DFT results

At the GGA-PBEsol level, ordered In0.5Al0.5N [P3m1, trigonal] shows a shear modulus (VRH average) of 75.95 GPa, a VRH Young's modulus of 197.1 GPa, a c11 of 263.8 GPa, a c12 of 109.5 GPa and a c13 of 96.05 GPa. At the SevenNet-0 (machine-learned potential) level, In2GaAlO6 [R3] shows a shear modulus (VRH average) of 67.84 GPa, a VRH Young's modulus of 177.8 GPa, a c11 of 296.8 GPa, a c12 of 140.1 GPa, a c13 of 89.19 GPa and a c33 of 211.3 GPa. According to GGA-PBEsol, AsBIn2P2 [Imm2, orthorhombic] has a shear modulus (VRH average) of 44.66 GPa, a VRH Young's modulus of 113.0 GPa, a Poisson's ratio (Hill) of 0.266, an empirically predicted hardness H_V of 6.744 GPa and a polycrystalline P-wave velocity of 5.276 km s⁻¹. At the PET-OMat-S (machine-learned potential) level, CSi3Sn4 [Pmm2, orthorhombic] shows a shear modulus (VRH average) of 31.61 GPa, a VRH Young's modulus of 81.02 GPa, a Poisson's ratio (Hill) of 0.282, an empirically predicted hardness H_V of 4.773 GPa, a polycrystalline P-wave velocity of 4.653 km s⁻¹ and a shear sound speed (polycrystalline) of 2.565 km s⁻¹. According to PET-OMat-S (machine-learned potential), TiFe3 [P4/mmm] has a shear modulus (VRH average) of 73.74 GPa, a VRH Young's modulus of 189.5 GPa, a c11 of 258.1 GPa, a c12 of 104.0 GPa, a c13 of 105.9 GPa and a c33 of 188.5 GPa. According to LDA, zirconium disulfide [P-3m1, trigonal] has a shear modulus (VRH average) of 32.16 GPa, a VRH Young's modulus of 78.25 GPa, a c11 of 148.6 GPa, a c12 of 30.83 GPa and a c13 of 12.14 GPa. At the GGA-PBE level, AsBr2CsSn2 [P-6m2, hexagonal] shows a shear modulus (VRH average) of 11.00 GPa, a VRH Young's modulus of 28.93 GPa, a c11 of 34.17 GPa, a c12 of 19.78 GPa, a c13 of 19.18 GPa and a c33 of 54.71 GPa. According to PET-MAD-S 1.6 (machine-learned potential), LaPt2GeSi [Pmm2] has a shear modulus (VRH average) of 38.62 GPa and a VRH Young's modulus of 104.7 GPa. At the SevenNet-l3i5 (machine-learned potential) level, Ca2ZrPbO6 [P4/mmm] shows a shear modulus (VRH average) of 62.88 GPa, a VRH Young's modulus of 163.0 GPa, a c11 of 214.8 GPa, a c12 of 115.8 GPa, a c13 of 70.40 GPa and a c33 of 256.1 GPa. According to r²SCAN, GaIn5N6 [P31m, trigonal] has a shear modulus (VRH average) of 63.43 GPa, a VRH Young's modulus of 166.5 GPa, a c11 of 240.0 GPa, a c12 of 113.6 GPa and a c13 of 93.79 GPa. According to PET-MAD-S 1.6 (machine-learned potential), CsGeH6Na [F-43m, cubic] has a shear modulus (VRH average) of 4.11 GPa, a VRH Young's modulus of 11.55 GPa, a c11 of 22.78 GPa, a c12 of 18.89 GPa, a c44 of 6.74 GPa and a Poisson's ratio (Hill) of 0.405. According to PET-OMat-S (machine-learned potential), RhNi2 [P-3m1] has a shear modulus (VRH average) of 107.2 GPa, a VRH Young's modulus of 274.9 GPa, a c11 of 377.2 GPa, a c12 of 146.6 GPa, a c13 of 114.8 GPa and a c33 of 392.0 GPa. According to GGA-PBE, ordered Sn0.25Si0.75 [Fmm2, orthorhombic] has a shear modulus (VRH average) of 36.20 GPa and a VRH Young's modulus of 91.43 GPa. At the PET-OMat-S (machine-learned potential) level, AuInSn2 [P-3m1, trigonal] shows a shear modulus (VRH average) of 6.82 GPa, a VRH Young's modulus of 19.00 GPa, a c11 of 44.48 GPa, a c12 of 33.56 GPa, a c13 of 25.36 GPa and a c33 of 28.32 GPa. According to SevenNet-0 (machine-learned potential), TaNb2C3 [P-3m1] has a shear modulus (VRH average) of 132.8 GPa, a VRH Young's modulus of 346.5 GPa, a c11 of 464.0 GPa, a c12 of 192.8 GPa, a c13 of 231.3 GPa and a c33 of 417.4 GPa. At the rev-vdW-DF2 level, OPtTe [P3m1, trigonal] shows a shear modulus (VRH average) of 22.41 GPa, a VRH Young's modulus of 62.94 GPa, a c11 of 196.8 GPa, a c12 of 95.56 GPa, a c13 of 80.31 GPa and a c33 of 120.3 GPa. When BaB6 (Pm-3m) is measured, the Young's modulus is 385.4 GPa (293 K). According to PET-OMAD-S (machine-learned potential), barium hexaboride [Pm-3m, cubic] has a shear modulus (VRH average) of 147.7 GPa, a VRH Young's modulus of 332.2 GPa, a c11 of 387.0 GPa, a c12 of 27.85 GPa, a c44 of 129.5 GPa and a Poisson's ratio (Hill) of 0.125. At the MACE-MPA-0+D3(BJ) (machine-learned potential) level, In3AlGa2P3As3 [P31c] shows a shear modulus (VRH average) of 28.48 GPa, a VRH Young's modulus of 74.85 GPa, a frequency of the highest optical mode at Γ in the computed cell of 365.8 cm-1 and a configurational energy relative to the ordered P31m structure containing 67% unlike pairs of -0.090 meV atom⁻¹. At the GFN1-xTB (tight binding) level, AlGa2In3N6 [P3m1, trigonal] shows a shear modulus (VRH average) of 36.56 GPa, a VRH Young's modulus of 96.17 GPa, a c11 of 135.9 GPa, a c12 of 60.03 GPa, a c13 of 56.04 GPa and a c33 of 167.7 GPa. At the MACE-MPA-0 (machine-learned potential) level, ordered Cd0.2Hg0.8S0.8Te0.2 [R3m, rhombohedral] shows a shear modulus (VRH average) of 13.71 GPa, a VRH Young's modulus of 37.19 GPa, a c11 of 61.03 GPa, a c12 of 36.21 GPa, a c13 of 29.80 GPa and a c33 of 76.09 GPa. At the PET-OMat-S (machine-learned potential) level, CrHfN2 [P-6m2, hexagonal] shows a shear modulus (VRH average) of 155.4 GPa, a VRH Young's modulus of 394.5 GPa, a c11 of 429.3 GPa, a c12 of 155.6 GPa, a c13 of 190.7 GPa and a c33 of 714.5 GPa. At the PET-MAD-S 1.6 (machine-learned potential) level, ordered Ge1.5Sn1.5N4 [Pm, monoclinic] shows a shear modulus (VRH average) of 46.17 GPa, a VRH Young's modulus of 121.6 GPa, a Poisson's ratio (Hill) of 0.317, an empirically predicted hardness H_V of 6.971 GPa, a polycrystalline P-wave velocity of 5.520 km s⁻¹ and a shear sound speed (polycrystalline) of 2.856 km s⁻¹. At the GGA-PBEsol level, ScCd3C [Pm-3m] (on the lattice of ScAg3C) shows a shear modulus (VRH average) of 48.79 GPa, a VRH Young's modulus of 133.7 GPa, a c11 of 261.9 GPa, a c12 of 127.7 GPa and a c44 of 39.32 GPa. At the PET-OMat-S (machine-learned potential) level, Zr4NbN5 [Immm] shows a shear modulus (VRH average) of 119.3 GPa, a VRH Young's modulus of 308.7 GPa, a Poisson's ratio (Hill) of 0.293, a polycrystalline P-wave velocity of 7.445 km s⁻¹, a shear sound speed (polycrystalline) of 4.025 km s⁻¹ and a Debye characteristic temperature from elastic data of 585.8 K.